DFT results

r2SCAN meta-GGA run on Cu2GaGe [P-3m1] finished: crystallographic density Dx = 7.32 g/cm^3, decomposition energy ΔEd (compound minus competing phases) = 58 meV per atom, energy of cohesion = 3.66 eV per atom, DOS at EF = 0.17 per eV per atom
r2SCAN meta-GGA run on Cd2Zn3O5 [Cmc21] finished: computed smallest direct gap = 0.32 eV; vs experiment: Cd0.4Zn0.6O (alloy, wurtzite, P63mc): optical gap = 2.95 eV (direct, electrodeposited polycrystalline film, optical transmission)
r2SCAN+U run on MnIr2O5 [P63/mmc] finished: crystallographic density Dx = 9.66 g/cm^3, decomposition energy ΔEd (compound minus competing phases) = 259 meV per atom, DOS at EF = 0.54 per eV per atom
r2SCAN+rVV10 run on SiSe [Pnma] finished: E_f = 0.03 eV per atom
r2SCAN meta-GGA run on MgIn2SiN4 [Pna21] finished: crystallographic density Dx = 5.43 g/cm^3, decomposition energy ΔEd (compound minus competing phases) = 55 meV per atom, energy of cohesion = 4.47 eV per atom
diffusion Monte Carlo on cohesion (with LDA's fixed nodes, against r2SCAN+rVV10) run on Sb2B4O5F8 [P1] finished: DMC correction to the cohesive energy = -0.11 eV per atom
r2SCAN meta-GGA run on Sr2VO4F [I41/amd] finished: E_f = -3.17 eV per atom
r2SCAN meta-GGA run on Mo4RhB4 [C2/m] finished: V/N = 10.8 Å³/atom